Calculated properties

According to DFT (PBEsol), Co1 Cu3 Fe2 (space group Pm) has a mean distance from the Cu site to its first shell of neighbours of 2.589 Å.